Simulation summary

When the formation of NH2* and H* from NH3* on the Ir(111) slab with Cp preadsorbed at a surface density of 1.9 nm⁻² (1.61 nm² of surface per periodic cell) is calculated with optB88-vdW//rev-vdW-DF2 (remark: not checked against measurements; the layer rearranges into a lower form than its reference; the layer has a lower arrangement that the search missed), the ΔE of reaction with adsorbates at infinite separation is 0.26 eV.
When cleavage of SiH3Cl* into SiH2Cl* + H* on a tetragonal WSi2(112) slab terminated by Si and pre-covered by 4.8 CH3 per nm² (1.24 nm² of surface per periodic cell) is calculated with rev-vdW-DF2 (remark: not checked against measurements; the surface itself rearranges; the layer rearranges into a higher form than its reference, and a lower one may exist), the ΔE of reaction with adsorbates at infinite separation is -0.24 eV.